First-principles data

Calculations on the $\mathrm{C_{Si}}$–$\mathrm{Hf_{Si}}$ pair in quartz (silica) [P3$_2$21, trigonal] (defect charge of 0) with r2SCAN meta-GGA yield a Si Bader charge (one atom, 4.7 Å from the defect center) of 3.22 e.

With PBEsol on r2SCAN+rVV10 geometries, we obtain for a (11$\bar{2}$0) slab in vacuum with 10 cation layers cleaved from bulk wurtzite GaN (space group P6_3mc) (with 3 adsorbed HF per face in a 29 Å² surface unit cell) (remark: not checked against measurements; some molecules are loosely bound and turn easily; sensitive to the arrangement of H) an absolute electrostatic potential energy difference between the vacuum regions on either side of the slab of 1.27 eV.

With LAK on r2SCAN geometries, we obtain for an O atom (neighbours Ga at 1.85 Å (which has 3 O), Ga at 1.89 Å (5 O), Zn at 1.94 Å (5 O); 3.2 Å from the defect) at an O vacancy holding one H (charge 0; as H on metal; the missing O was bonded to 1 In, 1 Ga and 2 Zn; nearest metals Ga at 1.8 Å, Zn at 2.1 Å, In at 2.4 Å, Zn at 2.5 Å and Ga at 3.5 Å) in amorphous InGaZnO4 (cooled at 3 K/ps) (remark: not checked against measurements; a learned potential made the glass; it may ionize in a larger cell; this form is never the stable one in HSE06) a Fermi contact coupling A$_{iso}$ of ¹⁷O of -57.6 MHz, a smallest-magnitude principal component of the oxygen-17 hyperfine interaction of -46.1 MHz, a principal ¹⁷O hyperfine coupling constant of intermediate magnitude of -46.4 MHz and a principal ¹⁷O hyperfine coupling constant of largest magnitude of -80.3 MHz.

With RPBE on rescaled rev-vdW-DF2 geometries, we obtain for interstitial oxygen just below the rhodium (111) surface (O coverage of 1.8 atoms/nm², most favorable site 2.15 to 4.3 Å beneath the surface) (remark: the same calculation in rev-vdW-DF2 missed its lab check on pure metals) a reaction energy for H$_2$O(g) → O(absorbed) + H$_2$(g) (negative if exothermic) of 3.84 eV and an energy difference ΔE with respect to O at the surface adsorption site of 3.31 eV.

Calculations on the point defect $\mathrm{Nb_{C}}$ in cubic diamond (carbon) (defect charge -1, spin moment 2 μ$_B$, concentration 1·10²⁰ cm⁻³, neglecting scattering by free electrons and holes) with PBEsol (partly with r2SCAN force constants) + T-matrix and Boltzmann transport (remark: the same calculation in r2SCAN missed its lab check on dopants that give free carriers; leaves out scattering by the defect's spin or reorientation; from a small supercell, whose images affect the defect strongly) yield a lattice thermal conductivity reduction at room temperature of 80 % and an extra thermal resistivity at room temperature of 1.7 m K/kW.

With r2SCAN+rVV10, we obtain for W(110) with In in a quarter of its top layer (remark: the added element's arrangement is assumed) a WF of 4.71 eV.

With ωB97M-V//ωB97X-D3(BJ), we obtain for the product complex of the gas-phase reaction Si(CH3)3(NHSi(CH3)3) + Si(OH)2(OSiH3)2 → Si(CH3)3(OSi(OH)(OSiH3)2) + Si(CH3)3(NH2) (singlet; second reactant: a molecular model of a geminal silanol; surface modeled: silica) (remark: not checked against measurements) a ΔH_298 with respect to the isolated reactants of -101.3 kJ mol⁻¹.

With LC-ωPBE-D3(BJ)/SMD//B3LYP-D4, we obtain for the aqueous cleavage of the Si-O bond of SiF3-OB(OH)2 (a cluster model of borosilicate glass) by water (helped by H3PO4) (3 further explicit waters, etchant at 1 mol/L, associative path) (remark: this method missed its lab check; the change with temperature is unreliable) a per-bond log10 TST rate (rate in s⁻¹) for 1 M etchant at T = 80 °C of 4.6 and a per-bond log10 TST rate (rate in s⁻¹) for 1 M etchant at T = 160 °C of 4.1.